Within ωB97M(2)//PBE0-D3(BJ), the gas-phase reaction InMe2(Me-amd) → InMe(Me-amd) + Me (Me-amd: N,N'-dimethylacetamidinato) (remark: not checked against measurements) is found to have a bond-breaking enthalpy at 298 K of 277.0 kJ/mol. the gas-phase reaction SnH3Et → SnH3 + Et was studied in ωB97M(2)//PBE0-D3(BJ), where its bond-breaking enthalpy at 298 K equals 274.8 kJ/mol. Within CCSD(T)//PBE0-D3(BJ), the gas-phase reaction InF3(NCMe) → InF3 + MeCN (NCMe: acetonitrile) is found to have a bond-breaking enthalpy at 298 K of 107.5 kJ/mol. the gas-phase reaction ZnCl2(NCMe) → ZnCl2 + MeCN (NCMe: acetonitrile) was studied in ωB97M-V//PBE0-D3(BJ) (remark: not checked against measurements), where its bond-breaking enthalpy at 298 K equals 56.5 kJ/mol, its G(products) − G(reactants) at 298 K and 1 bar equals 29 kJ/mol, its G(products) − G(reactants) at 500 K and 1 bar equals 8 kJ/mol and its G(products) − G(reactants) at 700 K and 1 bar equals -13 kJ/mol. Within r²SCAN-D4//PBE0-D3(BJ), the gas-phase reaction CuCl(CO) → CuCl + CO (remark: this method missed its lab check) is found to have a bond-breaking enthalpy at 298 K of 220.1 kJ/mol. the gas-phase reaction GaMe(NH2)2 → GaMe(NH2) + NH2 was studied in r²SCAN-D4//PBE0-D3(BJ) (remark: not checked against measurements; a structure keeps a stray imaginary mode), where its bond-breaking enthalpy at 298 K equals 357.5 kJ/mol. Within ωB97M(2)//PBE0-D3(BJ), the gas-phase reaction As(SiMe3)Cl2 → AsCl2 + SiMe3 is found to have a bond-breaking enthalpy at 298 K of 272.1 kJ/mol. Within CCSD(T)//PBE0-D3(BJ), the gas-phase reaction AlCl2(Me-amd) → AlCl2 + Me-amd (Me-amd: N,N'-dimethylacetamidinato) (remark: not checked against measurements; the program warned about an electronic state) is found to have a bond-breaking enthalpy at 298 K of 536.2 kJ/mol. the gas-phase reaction CoCp(chd) → Co(chd) + Cp (chd: 1,3-cyclohexadiene) was studied in CCSD(T)//PBE0-D3(BJ) (remark: not checked against measurements; a ground state's spin is unsure; a large T1 diagnostic), where its bond-breaking enthalpy at 298 K equals 501.2 kJ/mol. Within ωB97M(2)//PBE0-D3(BJ), the gas-phase reaction Si(GeH3)Cl3 → SiCl3 + GeH3 is found to have a bond-breaking enthalpy at 298 K of 313.4 kJ/mol. Within ωB97M(2)//PBE0-D3(BJ), the gas-phase reaction CrO2(NEt2)2 → CrO2(NEt2) + NEt2 (remark: not checked against measurements; far from the other functionals) is found to have a bond-breaking enthalpy at 298 K of 289.4 kJ/mol. the gas-phase reaction ReF5 → ReF4 + F was studied in r²SCAN-D4//PBE0-D3(BJ), where its bond-breaking enthalpy at 298 K equals 402.3 kJ/mol.